DFT results

PBEsol+DMFT predicts that tetragonal Cs2MnF4 (cesium tetrafluoromanganate(II)) (I4/mmm, tetragonal) has a largest persistent d-electron local moment in the paramagnet of 4.917 μ_B and a largest instantaneous d-shell moment m_inst of 4.925 μ_B.
PBEsol+DMFT predicts that anti-CdI2-type Ti2O (P-3m1) has a largest persistent d-electron local moment in the paramagnet of 0.073 μ_B, a largest instantaneous d-shell moment m_inst of 1.575 μ_B and a quasiparticle mass enhancement of 1.221.
PBEsol+DMFT gives trigonal Mn2TiSe6 (P-3m1, trigonal) (under an applied pressure of 4 GPa) a largest persistent d-electron local moment in the paramagnet of 2.958 μ_B and a largest instantaneous d-shell moment m_inst of 3.232 μ_B.
PBEsol+DMFT predicts that Hf4VMoN4 (Cm) has a largest persistent d-electron local moment in the paramagnet of 0.339 μ_B, a largest instantaneous d-shell moment m_inst of 1.790 μ_B and a quasiparticle mass enhancement of 1.210.
PBEsol+DMFT predicts that monoclinic Al4Pt3Ni3Co2 (Pm, monoclinic) has a largest persistent d-electron local moment in the paramagnet of 0.706 μ_B, a largest instantaneous d-shell moment m_inst of 1.572 μ_B and a quasiparticle mass enhancement of 1.738.
PBEsol+DMFT gives monoclinic Ni4MnZrTe6 (Pm, monoclinic) a largest persistent d-electron local moment in the paramagnet of 3.496 μ_B and a largest instantaneous d-shell moment m_inst of 3.671 μ_B.
PBEsol+DMFT gives orthorhombic CoAu5 (Cmmm, orthorhombic) a largest persistent d-electron local moment in the paramagnet of 1.844 μ_B and a largest instantaneous d-shell moment m_inst of 1.940 μ_B.
PBEsol+DMFT predicts that Ta5Mn4Co (P4/mmm) has a largest persistent d-electron local moment in the paramagnet of 0.841 μ_B, a largest instantaneous d-shell moment m_inst of 1.752 μ_B and a quasiparticle mass enhancement of 1.889.
PBEsol+DMFT gives trigonal CuSrTeO6 (P-31c, trigonal) a largest persistent d-electron local moment in the paramagnet of 0.275 μ_B, a largest instantaneous d-shell moment m_inst of 0.985 μ_B and a quasiparticle mass enhancement of 1.284.
PBEsol+DMFT gives trigonal V4ZrSe10 (P-3m1, trigonal) a largest persistent d-electron local moment in the paramagnet of 0.836 μ_B, a largest instantaneous d-shell moment m_inst of 1.981 μ_B and a quasiparticle mass enhancement of 1.770.
PBEsol+DMFT predicts that Hf6TiMnPd4 (I4mm) (+4.5% shear strain between [110] and [001]) (remark: not the ground state) has a largest persistent d-electron local moment in the paramagnet of 2.879 μ_B and a largest instantaneous d-shell moment m_inst of 3.232 μ_B.
PBEsol+DMFT gives Co2CuAl4 (C2/m) a largest persistent d-electron local moment in the paramagnet of 0.332 μ_B, a largest instantaneous d-shell moment m_inst of 1.392 μ_B and a quasiparticle mass enhancement of 1.498.